| formula | symmetry | case | functional | remark | CBM depth below vacuum [eV] | expt. |
|---|---|---|---|---|---|---|
| Hf₃S₂Se₃Te | Cm | isolated sheet, layer count 2 | r2SCAN+D3(BJ) | - | 4.88 | - |
| SrCa₅S₆ (010) | C2/m | thickness t = 12.1 Å | DFT-PBEsol | - | 2.62 | - |
| ordered Cd₀.₅Zn₀.₅S₀.₅Se₀.₅ (110) | Pmn2₁ | thickness t = 14.0 Å | MS1 | - | 4.03 | - |
| Pd2TeSe6 | P-31m | (11-20) surface, 6.7 Å film | DFT-r2SCAN | - | 4.90 | - |
| YAlN₂ (010) | Pna2₁ | thickness t = 7.0 Å | DFT-PBEsol | - | 1.96 | - |
| HgGa₂Se₂ (010) | C2/m | thickness t = 5.6 Å | TM | - | 4.30 | - |
| ZnGaNO (010) | Pmc2₁ | thickness t = 16.7 Å | HLE17 | - | 5.09 | - |
| tetragonal CsSrCl₃ (100) | - | thickness t = 3.9 Å | DFT-PBEsol | - | 2.08 | - |
| InSnSe₃ | P-31m | isolated sheet, layer count 2 | r2SCAN+rVV10 | - | 4.98 | - |
| CsCo₃O₆ (100) | C2/m | thickness t = 9.4 Å | r2SCAN+rVV10 | - | 5.47 | - |
| RbNaS (100) | P4/nmm | thickness t = 7.0 Å | DFT-HSE06 | - | 1.69 | - |
| columbite TiO₂ (110) | - | thickness t = 10.5 Å | vdW-DF3-opt1 | - | 4.76 | TiO2 (phase not stated): electron affinity = 4.8 eV (single crystal, (110) face, derived from measured work function minus bulk Fermi level depth, UPS and conductivity) |
| Na₂PdH₆ (111) | Fm-3m | thickness t = 4.2 Å | DFT-PBEsol | - | 2.12 | - |
| HfTiSSe3 | Pm | sheet, 3 layers | DFT-r2SCAN | - | 5.52 | - |
| SrNiH₆ (11-20) | R-3m | thickness t = 7.0 Å | DFT-PBEsol | - | 3.57 | - |
| TlAsTe₂ (11-20) | R3m | thickness t = 8.3 Å | DFT-HSE06 | - | 3.55 | - |
| CsBaIrH₆ (110) | F-43m | thickness t = 8.8 Å | vdW-DF | - | 1.40 | - |
| AgBS₂ | - | (001) thin film, about 9 Å thick, orientation given in the ordered crystal's axes, with tellurium in place of the outermost sulfur | WC | - | 4.11 | - |
| Zr₃Al₂O (001) | P4₁32 | thickness t = 5.5 Å | DFT-r2SCAN | - | 3.35 | - |
| ordered In₀.₅Ga₀.₅S₀.₇₅Se₀.₂₅ | Cm | isolated sheet, thickness 1 layer | r2SCAN+D3(BJ) | doubtful | 4.09 | - |
| In2Te5 | C2/m | sheet, 4 layers | DFT (LDA) | - | 4.37 | - |
| Zn4SSe3 | Cm | (010) surface, 7.9 Å film | DFT-r2SCAN | - | 3.50 | - |
| CdSbO₂Cl (010) | P2₁/m | thickness t = 8.0 Å | DFT-r2SCAN | - | 3.38 | - |
| Ga4AlN2As3 | R3m | (11-20) surface, 7.3 Å film | DFT-PBEsol | - | 3.99 | - |
| NaSbS₂ | - | (001) thin film, ca. 11 Å thick, outermost sodium exchanged for lithium | optB88-vdW | - | 4.65 | - |
| ordered Cd₀.₂Hg₀.₈S₀.₂Se₀.₈ (010) | Imm2 | thickness t = 8.6 Å | r2SCAN+D4 | - | 4.68 | - |
| beta-B2O3 | Cmc21 | (010) surface, 9.2 Å film | DFT-HSE06 | - | 0.74 | - |
| TlF | Pbcm | isolated sheet, thickness 1 layer | DFT (LDA) | - | 2.67 | - |
| ordered GaAs₀.₈Sb₀.₂ (100) | I-4m2 | thickness t = 8.1 Å | DFT-PBEsol | - | 4.02 | - |
| YSiTe₃ | - | isolated sheet | HISS | - | 4.52 | - |
| KCuCl₂ (11-20) | R-3m | thickness t = 9.7 Å | HISS | - | 1.63 | - |
| ordered In₀.₅Ga₀.₅As₀.₅Sb₀.₅ (010) | Cm | thickness t = 10.8 Å | sX-LDA | - | 4.19 | - |